Calculated properties

Calculations on the aqueous cleavage of the Ge-Ge bond of GeH3-GeH3 (a cluster model of germanium) by F⁻ with NH4⁺ (microsolvated by 3 additional H2O, c(preassociated etchant) = 1 mol/L, direct path without an adduct) with LC-ωPBE-D3(BJ)/SMD//B3LYP-D4 (remark: this method missed its lab check; the change with temperature is unreliable; ωB97M-V's barriers for Ge and SiGe are far above those from measured etch rates) yield a log10 of the Eyring rate per bond in s⁻¹ (80 °C, 1 mol/L of preassociated etchant) of -12.4. With r²SCAN+rVV10, we obtain for a surface Ga atom (bonded to 3 N, and to O of the adsorbate; 0.1 Å below the adsorbate-free surface's top heavy atom) beside intact adsorbed H2O2 on clean GaN(10-10) surface (surface coverage 1.01 nm⁻²) (remark: at best metastable, as a reacted form is lower) a shortest bond length Ga-N of 1.84 Å, a longest bond length Ga-N of 1.92 Å and a bond length Ga-O (to the adsorbate) of 2.05 Å. Calculations on the Hf–Si complex (Hf_Al–Si_Al) in aluminium nitride (AlN) (charge -1, spin 1/2, about Cs symmetry, nucleus: Al with 4 N at 1.88 to 1.90 Å, 5.29 Å from the atom with the most spin, mean of 2 alike) with HSE06 yield a quadrupole coupling eQVzz/h of ²⁷Al of 1.72 MHz, a field-gradient asymmetry η of 0.28, a net spin on the atom (in its Voronoi cell) of 0.004 electrons, a net s spin on the atom (in its PAW sphere) of 0.001 electrons and a net p spin on the atom (in its PAW sphere) of 0.001 electrons. Calculations on an isolated HfO2(010) slab of 6 cation layers cleaved from the bulk polar orthorhombic Pmn21 phase (1 adsorbed H2O per face per 26 Å² surface unit cell, indices based on a 3.4 × 5.1 × 3.8 Å unit cell) with r²SCAN on r²SCAN+rVV10 geometries (remark: the same calculation in r2SCAN+rVV10 missed its lab check) yield a surface energy (mean of both faces, relative to the crystal and free H2O at 0 K) of 0.41 J/m² and an energy change from the bare film (per H2O taken up, negative if favorable) of -1.022 eV. With r²SCAN+rVV10, we obtain for the reaction In-O-H* + ZnEt2 → In-O-ZnEt* + C2H6 (next cycle's ligand exchange; following O-H* + InMe3 → O-InMe2* + CH4 and then O-InMe2* + H2O → O-InMe(OH)* + CH4 and then O-InMe(OH)* + H2O → O-In(OH)2* + CH4; the grafted In is bonded to one O and one OH of the surface) on OH-terminated α-cristobalite SiO2(101) with 4.9 OH nm⁻² as single silanols (simulation cell of area 1.63 nm²) (remark: not checked against measurements; other bonds change too; the starting surface has a lower form) a reaction energy (from the separated reactants to the separated products) of -1.50 eV, a reaction energy (from the separated reactants to the adsorbed products, before desorption) of -1.69 eV and a desorption energy of the gaseous product of 0.20 eV. With optB88-vdW//rev-vdW-DF2, we obtain for CHOH adsorbed on tetragonal MoSi2(110) with mixed Mo/Si termination (remark: the same calculation in rev-vdW-DF2 missed its lab check) a formation energy (against CH4(g), H2O(g) and H2(g)) of 1.42 eV. Calculations on the gas-phase ligand exchange RuHCl3 + SiH4 → RuH2Cl2 + SiH3Cl with ωB97M-V//ωB97X-D3(BJ) (remark: spin-contaminated) yield a Eckart tunneling factor at the highest transition state (100 °C, singlet path) of 1, a Eckart tunneling factor at the highest transition state (200 °C, singlet path) of 1, a Eckart tunneling factor at the highest transition state (300 °C, singlet path) of 1 and a Eckart tunneling factor at the highest transition state (400 °C, singlet path) of 1. With HSE06 (partly with r²SCAN force constants) + T-matrix and Boltzmann transport, we obtain for Cr replacing In in indium(III) phosphide (InP) (charge state 0, 3 unpaired spins, defect concentration 1e20 cm⁻³) (remark: the same calculation in r2SCAN missed its lab check; leaves out scattering by the defect's spin or reorientation; rough, as its electronic state depends on the k-points; rough, as an atom is too loosely held to be harmonic) a mean phonon-defect scattering rate (0.5 THz) of 53 ns⁻¹, a mean phonon-defect scattering rate (1 THz) of 220 ns⁻¹, a mean phonon-defect scattering rate (1.5 THz) of 56 ns⁻¹, a mean phonon-defect scattering rate (2 THz) of 43 ns⁻¹ and a mean phonon-defect scattering rate (3 THz) of 75 ns⁻¹.